Computed values

compound & symmetry & theory & result \\
\hline
ScY2AsN4 & Pmm2, #25 & DFT-PBE & ρ 4.704 g/cm³; average nearest-neighbor distance ⟨dNN⟩ 2.212 angstrom; lattice constant a 3.922 angstrom; lattice constant b 4.760 angstrom; unit-cell edge length c 6.688 angstrom; mean distance between the arsenic site and the 3 closest atoms 2.206 angstrom \\
ReMoSe4 & P-6m2, #187 & rev-vdW-DF2 & cell volume per atom 20.3 Å³ per atom \\